Task: estimate the r2SCAN+rVV10 result for the reaction WF6 → WF5* + F* (dissociative adsorption) on bare α-quartz SiO2(0001), closed by siloxane bridges (1.44 nm² cell) (remark: so low a frequency is only rough).
Answer: lower bound on the magnitude of the TS imaginary frequency 102 1/cm

Task: estimate the r2SCAN+rVV10 result for the reaction Ge2H5* + H* → GeH2* + GeH4(g) (elimination from an adsorbed fragment; the group's GeH3 leaves with the other site's H, and its Ge atom bonds to that site) at two bonded surface atoms (Si-Ge2H5 and Si-H) on otherwise H-covered Si(110) (1.25 nm² cell) (remark: the saddle covers only part of the step; so low a frequency is only rough).
Answer: lower bound on the magnitude of the TS imaginary frequency 92 1/cm

Q: What does r2SCAN+rVV10 give for the etch step (*Si)Si(OH)3 + H2O(g) → *SiH + Si(OH)4(g) (H2O breaking the last Si-Si back bond; once the site has reacted with 2 H2O) on Si0.5Ge0.5(100)(2×1) with two H per dimer (one on each atom) (Si site with initial bond lengths Si–O 1.63, 1.64, 1.64 Å and Si–Si 2.35 Å, 2.35 Å bond cleaved, 1.22 nm² cell) (remark: one random arrangement of the alloy; so low a frequency is only rough)?
A: The lower bound on the magnitude of the TS imaginary frequency is 44 1/cm.